Calculated properties

## α-cristobalite SiO2(101) with 4.9 single silanols per nm², band of the bend of OH bonded to Si (mixed with the Si-O stretch of OH bonded to Si; motion of the slab's own bonds; the 5th highest in wavenumber of 6 such; one mode per cell) at the reacting site before the step Si-O-H* + HfCl4 → Si-O-HfCl3* + HCl (earlier: SiCl4 binds at O-H and loses Cl as HCl, then H2O replaces the grafted group's Cl with OH, releasing HCl (three times)), 1.6 nm² cell
rev-vdW-DF2 results
remark: such values missed their lab check in r2SCAN+rVV10
harmonic wavenumber: 946 cm-1